Computed values

Compound	Space group	System	Theory	Remark	Result
cubic yttria	-	interstitial P (P<sub>i</sub>), chemical potentials referenced to the elemental phases	r²SCAN with HSE06 band edges	a lower state may be missing; an unsure finite-size correction; not checked against measurements	defect formation enthalpy with the Fermi energy at midgap 2.61 eV; lowest-formation-energy charge state at midgap 3 e
monoclinic SrPd<sub>2</sub>Bi<sub>2</sub>	#11	DFT-r2SCAN optimised structure, b<sub>0</sub> < a<sub>0</sub> < c<sub>0</sub>	r²SCAN + spin-orbit coupling	without dispersion, so weakly bound layers or chains may lie too far apart	ρ×λ figure of merit (constant mean free path, from the isotropic average of the conductivity tensor) 23.3 ×10⁻¹⁶ Ω m²